Calculated properties

| compound | symmetry | system | method | remark | pairwise interaction energy ΔE_int (positive = repulsive) [eV] |
|---|---|---|---|---|---|
| Ge14Sb2Se19 | P1 | intermediate defect pair | r²SCAN+rVV10 | doubtful: the cells may differ in a second way, such as a distortion that only some of them made, so their differences needn't come from the stated change | 0.487 |
| Ag9Cu9Al16In2 | Cm | far pair | r²SCAN+rVV10 | doubtful: it includes the strain energy of another functional's geometry | -0.137 |
| Zn4Ge4SiAs7 | C2 | distant pair | HSE | doubtful: it includes the strain energy of another functional's geometry | -0.058 |
| Ca10PbSb5 | C2/m | dopants close together | r²SCAN | - | -0.102 |
| W8Ge2GaSi13 | Cm | intermediate defect pair | PET-OMat-S (machine-learned potential) | doubtful: the cells may differ in a second way, such as a distortion that only some of them made, so their differences needn't come from the stated change | 0.160 |
| Nb8ReN9 | Cm | dopants close together | HSE | doubtful: it includes the strain energy of another functional's geometry | 1.014 |
| TaTi7N4 | Imma | intermediate defect pair | GGA-PBEsol | doubtful | 0.038 |
| YTa7Se4 | Amm2 | intermediate defect pair | vdW-DF2 | doubtful: it includes the strain energy of another functional's geometry | 0.070 |